Calculated properties

PBEsol gives AgZr₃ in I4/mmm a lowest optical phonon at the zone centre (negative if imaginary) of 79.02 cm⁻¹.

HSE06 predicts that Ba₂CoAuN in P4/mmm (at 4.5 GPa) has a lowest optical phonon at the zone centre (negative if imaginary) of 30.24 cm⁻¹.

PBEsol gives NaLiGa₂S₄ in I-4 a lowest optical phonon at the zone centre (negative if imaginary) of 95.73 cm⁻¹, a mean electronic relative permittivity of 4.827, a long-wavelength refractive index (mean over directions) of 2.197 and a birefringence (extraordinary less ordinary index) of 0.034.

SevenNet-0 (machine-learned potential) predicts that NaSc₂BiO₆ in R3 (at 8 GPa) has a lowest optical phonon at the zone centre (negative if imaginary) of 144.5 cm⁻¹.

optB88-vdW gives Ti₃Te₅Se in R3 a lowest optical phonon at the zone centre (negative if imaginary) of 88.50 cm⁻¹.

PBEsol gives Ba₂ZnO₃ in Pnma (with the lattice vectors of Sr₂ZnO₃) a lowest optical phonon at the zone centre (negative if imaginary) of 50.85 cm⁻¹.

rVV10 predicts that rhombohedral indium monoselenide (shear strain of +4.5% between the [1-100] and [0001] directions) has a lowest optical phonon at the zone centre (negative if imaginary) of 35.82 cm⁻¹.

PBEsol predicts that In₇N₃As₃Sb in Imm2 (under uniaxial strain of -2.4% in the [001] direction) has a lowest optical phonon at the zone centre (negative if imaginary) of 24.08 cm⁻¹.

HSE06 gives BaSbAsO6 in P312 (at 8 GPa) a lowest optical phonon at the zone centre (negative if imaginary) of 112.6 cm⁻¹.

r2SCAN predicts that Sr₄CdS₅ in I4/mmm has a lowest optical phonon at the zone centre (negative if imaginary) of -85.01 cm⁻¹, a mean electronic relative permittivity of 4.968, a long-wavelength refractive index (mean over directions) of 2.229 and a birefringence (extraordinary less ordinary index) of -0.029.

PBEsol predicts that AgCu₂Pt in I-4m2 has a lowest optical phonon at the zone centre (negative if imaginary) of 134.5 cm⁻¹, a resistivity from phonons at 300 K (in the basal plane) of 3.298 μΩ cm, a resistivity from phonons at 300 K (along c) of 3.303 μΩ cm, an electron-phonon coupling constant λ of 0.125 and an electrons' mean free path at 300 K of 29.78 nm.

r2SCAN predicts that ScCo3B2 in P6/mmm (+3% uniaxial strain along [11-20], other dimensions held) has a lowest optical phonon at the zone centre (negative if imaginary) of 147.4 cm⁻¹.